DFT results

ordered Ta0.75Nb0.25P2 [P1, no. 1] by hybrid DFT (HSE06) (remark: doubtful: it includes the strain energy of another functional's geometry) → E_mix (ref. NbP2 and TaP2, both C2/m) -0.167 meV per atom